DFT results

| Compound | Space group | Case | Functional | Remark | Result | measured |
|---|---|---|---|---|---|---|
| MoTa | #74 | - | Ziman's formula (on r2SCAN's electron-phonon coupling, with PBEsol's spin-orbit correction) | - | phonon-limited TCR at 300 K (r2SCAN, including any SOC correction) 0.369 % per K | - |
| ScCo2Cu3O6 | #193 | - | r2SCAN+U | - | average volume per atom 10.7 Å³/atom | - |
| InVO4 | P21/m | - | r2SCAN+U | - | ΔHf -2.14 eV per atom | - |
| CaZn2N2 | P-3m1 | - | r2SCAN meta-GGA | - | density 5.39 g/cm3; energy above the convex hull of competing phases -95 meV/atom; E_coh per atom 3.47 eV per atom | - |
| GePo | #160 | - | r2SCAN+rVV10 | - | ΔHf 0.09 eV per atom | - |
| CaLu2O4 | Pnma | - | r2SCAN meta-GGA | - | density 8.20 g/cm3; energy above the convex hull of competing phases 32 meV/atom; E_coh per atom 6.80 eV per atom | density = 8.09 g/cm³ (CaFe2O4 type, single crystal, X-ray diffraction) |
| ZrLu4Ge2O12 | #12 | temperature: 300 | r2SCAN meta-GGA | - | lattice thermal conductivity along the c axis at 300 K (BTE, r2SCAN) 10.65 W m⁻¹ K⁻¹ | - |
| Al2Ga2Au3CuTe8 | #10 | - | r2SCAN meta-GGA | - | density 6.35 g/cm3; energy above the convex hull of competing phases 37 meV/atom; E_coh per atom 3.14 eV per atom | - |
| MgFeRhO4 | Imma | (110) surface | r2SCAN+U | - | VBM depth below vacuum 4.58 eV | - |
| NdZn3Pb | I4mm | - | DFT (PBEsol) | - | ΔHf -0.29 eV per atom | - |
| Mo4C15O4N3Cl8 | #38 | - | r2SCAN+rVV10 | - | ΔHf -0.64 eV per atom | - |
| SnBaGe | #62 | - | r2SCAN meta-GGA | - | incompressibility 29 GPa | - |
| RuWB4 | #187 | - | r2SCAN, with independent particles | - | extinction coefficient κ of the film at a wavelength of 248 nm 2.29; film refractive index at 248 nm 2.65 | - |
| Cu2LiSi | #225 | - | DFT (PBEsol) | - | shear elastic modulus 62 GPa; Young's modulus E 159 GPa | - |
| ErCl3 (erbium(III) chloride) | #12 | - | HSE06 hybrid DFT | 4f levels left out | calculated bandgap energy 6.06 eV | - |
| InCa2Li | #225 | - | r2SCAN meta-GGA | - | incompressibility 29 GPa | - |
| monoclinic tungsten dioxide | - | - | r2SCAN+U with the gap of HSE06, with independent particles | - | extinction coefficient κ of the film at a wavelength of 365 nm 0.99; film refractive index at 365 nm 2.88 | - |
| Fe9AsTe7 | P4mm | (001) surface | r2SCAN meta-GGA | may be polar | specific surface energy 0.11 J m-2 | - |
| HfPd2S4 | #88 | - | r2SCAN meta-GGA | - | ΔHf -0.99 eV per atom | - |
| HfBaSe3 | #62 | temperature: 300 | Boltzmann equation in PET-MAD, on a structure that the potential relaxed and DFT didn't | - | relative weight of the Wigner coherence term in κ_lat at 300 K (BTE with an ML interatomic potential) 7.98 %; four-phonon scattering fraction for heat-carrying phonons at 300 K (BTE, MLIP) 5.8 %; Λ at κ_cum/κL = 0.5 (MLP-based phonon BTE, 300 K) 19.0 nm; lattice contribution to the a-axis thermal conductivity at 300 K (MLFF + BTE) 1.24 W m⁻¹ K⁻¹; lattice thermal conductivity along the b axis at 300 K from the Boltzmann transport equation with a machine-learning potential 2.81 W m⁻¹ K⁻¹; c-axis lattice thermal conductivity at 300 K from the Boltzmann transport equation with a machine-learned potential 1.18 W m⁻¹ K⁻¹ | - |
| Mo2W2TlNa2O12 | #115 | - | r2SCAN meta-GGA | - | average volume per atom 12.3 Å³/atom | - |
| Ga3NaN3H | #160 | - | Boltzmann equation in r2SCAN | - | coherence fraction κC/(κP + κC) at 300 K from r2SCAN BTE calculations 0.83 %; maximum-to-minimum directional phonon thermal conductivity ratio at 300 K from the r²SCAN functional 7.4; lattice thermal conductivity along the least conductive direction at 300 K (r2SCAN) 6.41 W m⁻¹ K⁻¹; average frequency-normalised phonon broadening at 300 K at the r2SCAN level 0.7 %; r2SCAN BTE lattice thermal conductivity at 300 K, averaged over x, y and z 33.69 W m⁻¹ K⁻¹ | - |
| Cd4CeSr4LiAs7 | #194 | - | r2SCAN meta-GGA | - | density 5.50 g/cm3; energy above the convex hull of competing phases 19 meV/atom; E_coh per atom 3.22 eV per atom | - |
| ordered Hg0.5Cd0.25Zn0.25Se | #121 | temperature: 300 | Boltzmann equation in PET-MAD, on a structure that the potential relaxed and DFT didn't | - | relative weight of the Wigner coherence term in κ_lat at 300 K (BTE with an ML interatomic potential) 16.13 %; four-phonon scattering fraction for heat-carrying phonons at 300 K (BTE, MLIP) 38.2 %; Λ at κ_cum/κL = 0.5 (MLP-based phonon BTE, 300 K) 5.6 nm; lattice contribution to the a-axis thermal conductivity at 300 K (MLFF + BTE) 0.83 W m⁻¹ K⁻¹; lattice thermal conductivity along the b axis at 300 K from the Boltzmann transport equation with a machine-learning potential 0.83 W m⁻¹ K⁻¹; c-axis lattice thermal conductivity at 300 K from the Boltzmann transport equation with a machine-learned potential 0.42 W m⁻¹ K⁻¹ | - |
| AlZnAuLi3As3 | #20 | - | r2SCAN meta-GGA | - | shear elastic modulus 43 GPa; Young's modulus E 106 GPa | - |
| ordered Cd0.5Zn0.5AsP | #20 | - | r2SCAN meta-GGA | - | ΔHf -0.18 eV per atom | - |
| Fe3Ni | P4/mmm | - | r2SCAN meta-GGA | - | magnitude of the spin polarization at the Fermi level 64 %; energy of the lowest non-ferromagnetic order relative to the ferromagnetic state 53 meV per magnetic atom | - |
| CuBO2 | #122 | - | HSE06 hybrid DFT | - | magnetic moment per atom 0.00 μB/atom | - |
| SrTmInO4 | Pmc21 | - | r2SCAN meta-GGA | - | density 7.56 g/cm3; energy above the convex hull of competing phases 14 meV/atom | - |
| Ba3PbO | P63/mmc | temperature: 300, bands: hse06 | Boltzmann transport with scattering in proportion to the density of states (r2SCAN's bands fitted to HSE06's, with spin-orbit coupling) | - | S (undoped, T = 300 K, τ⁻¹ ∝ DOS) -52 μV K⁻¹ | - |
| HgSe (mercuric selenide) | #136 | - | r2SCAN+D4 | - | density 7.55 g/cm3; DOS at the Fermi level 0.006 per eV per atom | HgSe (F-43m): density = 8.25 g/cm³ (300 K) |
| A15 Mo3Ge | - | - | DFT (PBEsol) | - | density 10.13 g/cm3; energy above the convex hull of competing phases -85 meV/atom; DOS at the Fermi level 0.48 per eV per atom | density = 9.7 g/cm³ (cubic) |